{"formula": "Cu2MnInSe4", "sg": "I-42m", "xc": "r2SCAN", "minimum copper–selenium bond distance d_min [Å]": 2.41, "minimum manganese–selenium bond distance d_min [Å]": 2.49, "minimum indium–selenium bond distance d_min [Å]": 2.61}
{"formula": "Ni5Zn3", "sg": "Cmmm", "xc": "r2SCAN", "minimum nickel–zinc bond distance d_min [Å]": 2.44, "smallest nickel–nickel separation d_min [Å]": 2.48}
{"formula": "Na2CuCrF7", "sg": "Pnma", "xc": "r2SCAN+U", "minimum chromium–fluorine bond distance d_min [Å]": 1.90, "minimum copper–fluorine bond distance d_min [Å]": 1.90, "minimum sodium–fluorine bond distance d_min [Å]": 2.22}
{"formula": "RaCuScSe3", "sg": "Cmcm", "xc": "r2SCAN+rVV10", "minimum copper–selenium bond distance d_min [Å]": 2.42, "minimum scandium–selenium bond distance d_min [Å]": 2.70, "minimum radium–selenium bond distance d_min [Å]": 3.32}
{"formula": "C10H8I3InO2", "sg": "P-1", "xc": "r2SCAN+rVV10", "minimum hydrogen–carbon bond distance d_min [Å]": 1.08, "minimum carbon–oxygen bond distance d_min [Å]": 1.29, "smallest carbon–carbon separation d_min [Å]": 1.34, "minimum indium–carbon bond distance d_min [Å]": 2.18, "minimum indium–iodine bond distance d_min [Å]": 2.71}
{"formula": "Hf6Co23", "sg": "Fm-3m", "xc": "r2SCAN", "smallest cobalt–cobalt separation d_min [Å]": 2.33, "minimum hafnium–cobalt bond distance d_min [Å]": 2.75}
{"formula": "La3InAl2", "sg": "P-3m1", "xc": "r2SCAN", "minimum lanthanum–aluminum bond distance d_min [Å]": 3.27, "minimum lanthanum–indium bond distance d_min [Å]": 3.35}
{"formula": "TlBiNiCl6", "sg": "P312", "xc": "r2SCAN+U+rVV10", "minimum nickel–chlorine bond distance d_min [Å]": 2.43, "minimum bismuth–chlorine bond distance d_min [Å]": 2.72, "minimum thallium–chlorine bond distance d_min [Å]": 3.14}
{"formula": "Cs3Ca2PbF9", "sg": "P-3m1", "xc": "r2SCAN", "minimum calcium–fluorine bond distance d_min [Å]": 2.24, "minimum lead–fluorine bond distance d_min [Å]": 2.43, "minimum cesium–fluorine bond distance d_min [Å]": 3.24}
{"formula": "Y2Sc", "sg": "C2/m", "xc": "r2SCAN", "smallest yttrium–yttrium separation d_min [Å]": 3.33, "minimum yttrium–scandium bond distance d_min [Å]": 3.39}
{"formula": "TiNb2AuN", "sg": "P4/mmm", "xc": "r2SCAN", "minimum titanium–nitrogen bond distance d_min [Å]": 2.07, "minimum niobium–nitrogen bond distance d_min [Å]": 2.12, "minimum niobium–gold bond distance d_min [Å]": 2.96}
{"formula": "ScNiRhGa", "sg": "F-43m", "xc": "r2SCAN", "minimum nickel–gallium bond distance d_min [Å]": 2.65, "minimum scandium–nickel bond distance d_min [Å]": 2.65, "minimum scandium–rhodium bond distance d_min [Å]": 2.65}
{"formula": "Sc4MnGe8", "sg": "Pmm2", "xc": "r2SCAN", "minimum manganese–germanium bond distance d_min [Å]": 2.40, "smallest germanium–germanium separation d_min [Å]": 2.53, "minimum scandium–germanium bond distance d_min [Å]": 2.77}
{"formula": "Ni2RuSe4", "sg": "P-1", "xc": "r2SCAN", "minimum nickel–selenium bond distance d_min [Å]": 2.34, "minimum ruthenium–selenium bond distance d_min [Å]": 2.48}
{"formula": "Ti3VFe8", "sg": "R3m", "xc": "r2SCAN", "smallest iron–iron separation d_min [Å]": 2.39, "minimum titanium–iron bond distance d_min [Å]": 2.80, "minimum vanadium–iron bond distance d_min [Å]": 2.81}
{"formula": "Rb4P2O7", "sg": "P63/mmc", "xc": "r2SCAN", "minimum phosphorus–oxygen bond distance d_min [Å]": 1.52, "minimum rubidium–oxygen bond distance d_min [Å]": 2.74}
{"formula": "Ag2AuIn", "sg": "I-4m2", "xc": "r2SCAN", "smallest silver–silver separation d_min [Å]": 2.93, "minimum silver–gold bond distance d_min [Å]": 2.93, "minimum silver–indium bond distance d_min [Å]": 2.93}
{"formula": "C13H15N3S", "sg": "Cc", "xc": "r2SCAN+rVV10", "minimum carbon–hydrogen bond distance d_min [Å]": 1.07, "smallest nitrogen–nitrogen separation d_min [Å]": 1.29, "smallest carbon–carbon separation d_min [Å]": 1.35, "minimum carbon–nitrogen bond distance d_min [Å]": 1.36, "minimum carbon–sulfur bond distance d_min [Å]": 1.75}
{"formula": "Ca2LaYSe4", "sg": "P2/m", "xc": "r2SCAN+rVV10", "minimum calcium–selenium bond distance d_min [Å]": 2.89, "minimum yttrium–selenium bond distance d_min [Å]": 2.93, "minimum lanthanum–selenium bond distance d_min [Å]": 3.01}
{"formula": "Sc6Fe2Ag", "sg": "Immm", "xc": "r2SCAN", "smallest iron–iron separation d_min [Å]": 2.18, "minimum scandium–iron bond distance d_min [Å]": 2.62, "minimum scandium–silver bond distance d_min [Å]": 2.88}
{"formula": "CaRuIrP2", "sg": "P3221", "xc": "r2SCAN", "minimum iridium–phosphorus bond distance d_min [Å]": 2.26, "minimum ruthenium–phosphorus bond distance d_min [Å]": 2.32, "minimum calcium–phosphorus bond distance d_min [Å]": 2.95}
{"formula": "CoRh2Pt9", "sg": "P4/mmm", "xc": "r2SCAN", "minimum cobalt–platinum bond distance d_min [Å]": 2.72, "smallest platinum–platinum separation d_min [Å]": 2.72, "minimum rhodium–platinum bond distance d_min [Å]": 2.73}
{"formula": "Mg2NiGe", "sg": "P63/mmc", "xc": "r2SCAN", "minimum nickel–germanium bond distance d_min [Å]": 2.41, "minimum magnesium–nickel bond distance d_min [Å]": 2.79}
{"formula": "Au2Zn2In", "sg": "P4/mbm", "xc": "r2SCAN", "minimum gold–zinc bond distance d_min [Å]": 2.70, "smallest indium–indium separation d_min [Å]": 2.89}